First-principles data

AlGeTe3 (P-31m, #162)
functional: r²SCAN
density: 5.11 g/cm3
decomposition energy ΔE_d (compound minus competing phases): 5 meV per atom
cohesion energy: 3.16 eV/atom

calcium yttrium mercury telluride (CaY4Hg2Te2) (Cmce, #64)
functional: r2SCAN+rVV10
density: 6.96 g/cm3
decomposition energy ΔE_d (compound minus competing phases): 59 meV per atom
cohesion energy: 3.93 eV/atom
Fermi-level density of states: 0.07 per eV per atom

rhodium tin sulfide (RhSnS) (P21/c, #14)
functional: r²SCAN
phononic thermal conductivity κ_ph parallel to the crystallographic a axis at 300 K from the BTE at the r2SCAN level: 14.53 W/(m K)
lattice thermal conductivity along the b axis at 300 K (BTE, r2SCAN): 13.67 W/(m K)
c-axis lattice thermal conductivity at 300 K from the Boltzmann transport equation with r2SCAN: 14.46 W/(m K)
r2SCAN BTE mean free path Λ_50 at 50% thermal conductivity accumulation at 300 K: 127.3 nm
directionally averaged lattice thermal conductivity κ_l at 300 K for a monoisotopic composition (Peierls–Boltzmann equation, r2SCAN): 14.46 W/(m K)
four-phonon scattering fraction for heat-carrying modes at 300 K from the Boltzmann transport equation with r2SCAN: 2.5 %

Sn2Sb2Se5 (P-3m1, #164)
functional: HSE
calculated smallest direct gap: 0.21 eV

Cs2Se (Pnma)
functional: an independent-particle absorption spectrum (r2SCAN, shifted to HSE06's gap)
V-number: 11.5
Δn(ω→0) in the IPA: 0.031
variation of the optical absorption onset with polarisation: 0.15 eV
n(0) (IPA): 2.01
ion-clamped dielectric constant within the independent-particle approximation (IPA): 4.03
maximum theoretical power conversion efficiency (PCE) of a solar absorber layer 50 nm thick: 0.8 %

mercury nickel oxide (HgNiO2) (R-3m, #166)
functional: r²SCAN
density: 9.51 g/cm3
decomposition energy ΔE_d (compound minus competing phases): 12 meV per atom
cohesion energy: 3.48 eV/atom

niobium vanadium carbide (Nb2VC2) (R-3m, #166), (0001) facet
functional: r²SCAN
surface energy σ: 2.43 J m⁻²

SrIn3 (P63/mmc)
functional: r²SCAN
density: 6.20 g/cm3
decomposition energy ΔE_d (compound minus competing phases): 57 meV per atom
cohesion energy: 2.68 eV/atom
Fermi-level density of states: 0.57 per eV per atom

hafnium zirconium nitride (Hf2Zr3N4) (P-3m1, #164)
functional: r2SCAN, quasi-harmonic to first order
average linear CTE at 300 K (r2SCAN): 6.4 10⁻⁶/K
linear thermal expansivity α averaged from 300 K to 1000 K using the r2SCAN meta-GGA: 7.4 10⁻⁶/K
thermodynamic Gruneisen parameter γ_th at T = 300 K from the r2SCAN meta-GGA: 1.65
(∂P/∂T)_V at 300 K (r2SCAN): 4.27 MPa/K

Ni3Sb (Pmmn), (021) surface, no spin
functional: r²SCAN
surface energy σ: 1.35 J m⁻²

lanthanum indium oxide (LaInO) (P4/nmm, #129)
functional: r2SCAN, harmonic
lowest Γ-point optical phonon frequency (r2SCAN, negative if imaginary): 38 1/cm
r2SCAN maximum zone-center phonon frequency without the nonanalytic correction: 388 1/cm
min. cell-doubling phonon freq. (r2SCAN, imaginary as negative): 21 1/cm
r²SCAN minimum phonon frequency (negative if imaginary, otherwise set to 0): 0 1/cm
upper limit of the r2SCAN phonon spectrum: 487 1/cm
average phonon frequency ⟨ω⟩ calculated with r2SCAN: 179 1/cm

manganese zirconium oxide (MnZrO3) (R3c, #161)
functional: r2SCAN+U
formation energy per atom: -3.06 eV/atom